formula  space group  case  method  average volume per atom [Å3/atom]
Ba4PTe2Br  I4/mmm, No. 139  -  DFT (PBEsol)  39.2
SbGa3N2P2  P3m1, No. 156  -  DFT (r2SCAN)  16.6
CoPt2Ni5  I4/mmm, No. 139  -  DFT (PBEsol)  11.7
TlSbF6  R-3m, No. 166  R-3m before relaxation  AM05  18.3